Computed values

* PtNi7Si8 (Cm, no. 8): r2SCAN meta-GGA ΔHf -0.50 eV atom⁻¹
* Sr2Cu2SiGe3 (Amm2, no. 38): LAK DOS within ~0.2 eV of EF 0.313 states/eV per atom
* tetragonal CaTiO3: HSE06 hybrid DFT (remark: doubtful) hole effective mass (harmonic mean over directions) 1.724 mₑ
* Sr2Ti2SnO8 (C2/m, no. 12): DFT (PBEsol) ΔHf -2.84 eV atom⁻¹
* TiWS2Se2 (P-3m1, no. 164): rVV10 DOS within ~0.2 eV of EF 0.360 states/eV per atom, G_Hill 32.27 GPa, VRH Young's modulus 79.17 GPa, elastic constant C11 144.8 GPa, elastic constant C12 20.11 GPa, elastic constant C13 21.85 GPa
* Pt2Pd3Si4 (P3m1, no. 156): DFT (PBEsol) computed band-gap energy 0.00 eV
* Ti5Co2 (C2/c, no. 15): r²SCAN+rVV10 volume 15.1 Å³/atom
* LaFCl2 (R3m, no. 160), +1.5% uniaxial deformation along [1-100]: HSE06+D3 energy relative to the unstrained structure 1.236 meV/atom, uniaxial stress (tension positive) 1.154 GPa
* Ni6SiSb (P4/mmm): HSE06 hybrid DFT DOS within ~0.2 eV of EF 0.293 states/eV per atom
* SrAg2SnS4 (I222, no. 23): PET-OMAD-S+D3(BJ) (machine-learned potential) volume 21.8 Å³/atom
* TaMo3Se6Te2 (P3m1, no. 156): mBEEF DOS within ~0.4 eV of EF 0.232 states/eV per atom, spin polarisation near the Fermi level -2.95 %, highest spin moment of any atom 0.426 μ_B
* Ga8Pb (I4/mmm): HSE06 hybrid DFT ΔHf 0.09 eV atom⁻¹